DFT results

compound; symmetry; method; result
Br4 Te1 W1; I4; r²SCAN+D4; polar well depth 160.6 meV per atom
MoO3·H2O; P21; r²SCAN+rVV10; "polar well depth 21.5 meV per atom; energy barrier for polarization reversal 21.5 meV per atom"